First-principles data

Calculations on the reaction N-H* + Ru(EtCp)(dmpd) → N-Ru(EtCp)* + Hdmpd (Ru(EtCp)(dmpd) = (2,4-dimethylpentadienyl)(ethylcyclopentadienyl)ruthenium) on amorphous Si3N4 with 4.3 NH2 and 4.3 NH per nm² (1.16 nm² cell) with HSE06-D3(BJ)//r2SCAN+rVV10 (remark: not checked against measurements; its edge-sharing tetrahedra may be unusually reactive; one patch of a glass that a learned potential made; the slab has a lower form) yield a reaction energy (from the separated reactants to the adsorbed products) of -0.29 eV, a reaction energy (from the separated reactants to the separated products) of 1.50 eV and a desorption energy of the gaseous product of 1.80 eV. Calculations on an O atom (bonded to 2 Ga and 2 Zn; 3.41 Å from the defect) at an O vacancy (charge 0; the missing O was bonded to 2 Ga and 1 Zn; nearest metals Ga at 1.3 Å, Zn at 1.9 Å, Ga at 2.5 Å, Ga at 3.1 Å and Zn at 3.4 Å) in am-InGaZnO<sub>4</sub> with r²SCAN (remark: such values missed their lab check; a learned potential made the glass) yield a quadrupole coupling C_Q of ¹⁷O of 3.16 MHz and a field-gradient asymmetry η of 0.38. Calculations on interstitial O next to interstitial O in β-Ga2O3 (C2/m) (charge -2, Ci symmetry, local vibrational mode: the only one, mainly a stretch of O-O) with r²SCAN (remark: its lab check passed, but had no case like this) yield an isotope shift of the harmonic wavenumber (¹⁸O in place of ¹⁶O at both of the defect's O) of -57.6 cm-1. Calculations on an O atom (bonded to 1 In, 1 Ga and 2 Zn; 2.61 Å from the defect) at an O vacancy holding one H (charge +1; as H on metal; the missing O was bonded to 1 In, 2 Ga and 1 Zn; nearest metals Ga at 1.8 Å, Zn at 1.9 Å, In at 2.6 Å, Ga at 2.9 Å and Ga at 3.3 Å) in a-In–Ga–Zn–O with cation ratio In:Ga:Zn = 1:3:6 with HSE06 on r2SCAN geometries (remark: such values missed their lab check; a learned potential made the glass; includes a lasting rearrangement of the glass) yield a quadrupole coupling C_Q of ¹⁷O of 5.32 MHz. With RPBE//rev-vdW-DF2, we obtain for NH<sub>2</sub>NH* dissociation into NH<sub>2</sub>* and NH* on Mo(111) (remark: not checked against measurements) a reaction energy (each species adsorbed separately) of -1.81 eV. Calculations on the aqueous Si(OH)F<sub>2</sub>-OSiH<sub>3</sub> + HF<sub>2</sub>⁻ reaction (Si–O cleavage, SiO<sub>2</sub> cluster model) (6 additional explicit water molecules, 1 M etchant, associative mechanism) with PBE0-D3(BJ)/SMD//B3LYP-D4 (remark: this method missed its lab check) yield a Gibbs energy of the reactant complex relative to the separated reactants (25 °C) of 12.1 kJ/mol, a Gibbs energy of the first transition state relative to the separated reactants (Si-F forms, 25 °C) of 30.1 kJ/mol, a Gibbs energy of the first intermediate relative to the separated reactants (adduct, 25 °C) of 3.1 kJ/mol, a Gibbs energy of the second transition state relative to the separated reactants (Si-F forms and H transfer, 25 °C) of 37.0 kJ/mol, a Gibbs energy of the second intermediate relative to the separated reactants (adduct, 25 °C) of 6.1 kJ/mol and a Gibbs energy of the third intermediate relative to the separated reactants (adduct, 25 °C) of 7.6 kJ/mol. Calculations on ion-pair dissociation of gaseous CrF into Cr⁺ and F⁻ by electron impact with CCSD(T)//ωB97X-D3(BJ) (remark: not checked against measurements) yield a thermochemical threshold energy at 0 K of 8.47 eV. Calculations on Al(C2H5)3 adsorbed on Al-terminated θ-CuAl2(001) precovered with 1.1 dmap per nm² (1.83 nm² cell, dmap: 1-dimethylamino-2-propoxide) with optB88-vdW//rev-vdW-DF2 (remark: the same calculation in rev-vdW-DF2 missed its lab check on clean surfaces; it may split as it lands) yield an adsorption energy (negative if bound) of -1.51 eV. Calculations on O trapped at a vacancy of Si in Pd2Si (P-62m) (the lowest of the inequivalent Si sites, O next to 1 Si, host Si displaced off the lattice sites) with r²SCAN (remark: rough, from a coarse k-mesh) yield a relaxation volume of 3.3 Å³. Calculations on the reaction [C4H10N]* + MoCl5 → Cl* + [C4H10N]MoCl4 at a full inhibitor layer of butylamine (bound by BuNH2 → C4H10N* + ½ H2; 5.6 per nm²) on bare TiN(100) (1.78 nm² cell, gas at 10 Pa) with transition-state theory on optB88-vdW//r2SCAN+rVV10 (remark: not checked against measurements; from a constrained structure, not a true saddle; in the adsorbed product the ligand only bridges to the surface; the top may be a constrained point on the way into the layer; with estimated vibrations) yield a log10 of the reverse rate constant in s⁻¹ (400 °C) of 6.7. Calculations on the gas-phase dissociative ionization e⁻ + HfCpCl → HfCl + Cp⁺ + 2 e⁻ with PBE0-D3(BJ)//ωB97X-D3(BJ) (remark: not checked against measurements; a ground state's spin is unsure) yield a thermochemical threshold energy at 0 K of 12.94 eV. Calculations on the reaction Hf(NMe2)4 → Hf(NMe2)3* + NMe2* (Hf(NMe2)4 = tetrakis(dimethylamido)hafnium) at a full inhibitor layer of trimethoxy(propyl)silane (bound by Si(nPr)(OMe)3 → SiC6H15O3* + ½ H2; 1.9 per nm²) on pristine Ru(0001) (1.57 nm² supercell, gas pressure 10 Pa) with transition-state theory on r2SCAN+rVV10 (remark: not checked against measurements; from a constrained structure, not a true saddle; with estimated vibrations) yield a log10 of the prefactor of the reaction from the adsorbed state in s⁻¹ (250 °C) of 8.6 and a log10 of the rate constant of the reaction from the adsorbed state in s⁻¹ (250 °C) of -15.7. With HSE06+rVV10 on r2SCAN+rVV10 geometries, we obtain for 1T-PtS<sub>2</sub> monolayer, free-standing, with adjacent upper-face and lower-face S vacancies at minimum separation and one Co atom (remark: the same calculation in r2SCAN+rVV10 missed its lab check; the empty opening is metastable; a lower state that displaces an atom of the sheet isn't counted) a binding energy (at its deepest site, against the free atom, positive if bound) of 3.73 eV and an energy relative to an adatom on the pristine sheet (at its deepest site) of -2.06 eV. Calculations on the etch step (*O)3SiF + CF2(g) → (*O)2SiF-CF2-*O (CF2 inserting into the Si-O back bond) on α-cristobalite SiO<sub>2</sub>(101) with a surface fluorine density of 4.9 nm⁻² (1.63 nm² slab model) with r2SCAN+rVV10 (remark: not checked against measurements) yield an adsorption energy before reaction (negative if bound) of -0.25 eV and a reaction energy (from the separated reactants to the product) of -0.74 eV. Calculations on GaAs (F-43m) with Te on 1.56% of the As sites (3.4×10²⁰ cm⁻³) (periodic array of neutral dopants, at the undoped r2SCAN lattice, no spin-orbit coupling) with r²SCAN (remark: not checked against measurements; the sampled k-points may miss some valleys) yield a Fermi level above the conduction band edge of 0.611 eV. With HSE, we obtain for a substitutional nitrogen impurity (N_O) in amorphous In<sub>2</sub>O<sub>3</sub> (mean over 3 sites with 3 In around the replaced O) (remark: a learned potential made the glass; not checked against measurements, and a related check on crystals missed; the sites that gave a value needn't be typical) a reaction energy of filling the O vacancy (negative if favourable) (from ½N2, charge 0 when empty and -1 when filled, Fermi level at the conduction band minimum) of 1.48 eV and a reaction energy of filling the O vacancy (negative if favourable) (from ½N2, charge +2 when empty and -1 when filled, Fermi level at the conduction band minimum) of 2.50 eV.